clean Rh(111), surface Rh atom (bonded to 9 Rh, and to C and Co of the adsorbate; 0.1 Å above the adsorbate-free surface's top heavy atom) beside the adsorbed product of the step CoCp(CO)2 → Co(C5H5)(CO)* + CO*, surface coverage 1.01 nm⁻² by RPBE ΔSCF on r2SCAN+rVV10 geometries (remark: its lab check passed, but had no case like this; the product may have lower forms) → core-level Rh 3d5/2 binding energy (from the Fermi level, calibrated to one measured line) 307.03 eV, core-level Rh 3d5/2 binding-energy shift (relative to the substrate's own line) -0.19 eV